Br in place of one Ti atom 4.6 Å below the Si/Ti-terminated C54-TiSi2(131) surface, axes a < b < c, Br relaxes off the site by RPBE on rescaled rev-vdW-DF2 geometries (remark: the same calculation in rev-vdW-DF2 missed its lab check on pure metals; a host atom moved far off its site; metastable, as a structure with a displaced host atom lies lower) => E_sub (Br from HBr(g) − ½H2(g), Ti to Ti(s)) 5.86 eV